DFT results

hexagonal niobium tungsten sulfide (NbWS4) [P-6m2, #187], neutral S vacancy (next to 3 Nb), 24-atom cell, from the pure elements
functional: PET-MAD-S 1.6 (machine-learned potential)
remark: doubtful: it includes the strain energy of another functional's geometry
formation energy: 2.76 eV

orthorhombic AlBi2In3Sb2 [Fmm2, #42]
functional: optB88-vdW
remark: doubtful: the cell and its end members may not have kept one structure
energy of mixing from In2SbBi and Al2SbBi in the P4mm structure: 15.77 meV/atom

tetragonal niobium dioxide [I4_1/a, #88], (110) surface, 10.3 Å film
functional: DFT-PBE
work function: 3.82 eV

zinc-blende aluminum arsenide [F-43m, #216]
functional: hybrid DFT (HSE06)
calculated band gap: 2.18 eV
experiment: band gap = 2.16 eV (298 K)

Mg3Cd3Te5S [P31m]
functional: DFT (LDA)
remark: doubtful: it includes the strain energy of another functional's geometry
formation energy: -0.63 eV per atom

antifluorite magnesium germanide [Fm-3m, #225], As replacing Ge, 1 in 8
functional: DFT-PBEsol
calculated gap between filled and empty levels: 0.000 eV

ZrTa4C5 [C2/m], Mo substituting for Ta (site 2 of 2), 1 in 12
functional: DFT-PBEsol
density of states within about 0.4 eV of the Fermi level: 0.295 states/eV per atom

trigonal GeSi5 [P-3m1, #164]
functional: HSE06@PBE
calculated widest gap near the Fermi level: 1.132 eV
calculated gap between filled and empty levels: 1.132 eV

Sn2SeTe [R-3m], (11-20) surface, 4.4 Å film
functional: DFT-PBE
mean distance to the nearest neighbour: 2.832 Å
distance between the film's outermost nuclei: 2.134 Å
shortest distance between two atoms: 2.778 Å

trigonal barium strontium tin oxide (Ba2SrSn3O9) [P-3m1, #164]
functional: MACE-MPA-0 (machine-learned potential)
elastic constant C44: 84.07 GPa
highest zone-centre vibration of the computed cell: 710.2 cm⁻¹

C54-titanium disilicide, (001) surface, 8.6 Å film
functional: DFT-PBEsol
remark: doubtful: it includes the strain energy of another functional's geometry
surface energy: 2.25 J/m²

NbCr3C4 [C2/m]
functional: PET-OMat-S (machine-learned potential)
remark: without LO-TO splitting
highest zone-center phonon: 693 cm⁻¹

S2Sb2Se, freestanding sheet
functional: DFT (LDA)
remark: doubtful
electron affinity: 4.34 eV

monoclinic potassium hydrosulfide [P2_1/m, #11], (010) surface, 9.7 Å film
functional: DFT-PBE
calculated band gap: 3.13 eV

face-centered cubic aluminum, (110) surface, 7.1 Å film
functional: DFT (LDA)
remark: doubtful: it includes the strain energy of another functional's geometry
surface energy: 1.13 J/m²
experiment: Al (Fm-3m): mean surface energy = 1.14 J/m² (at 23-32% of melting temperature, possibly oxidized surface, void annealing)

graphite (carbon) [P6_3/mmc, #194], freestanding sheet, 1 layer
functional: DFT (LDA)
cleavage energy: 0.17 J/m²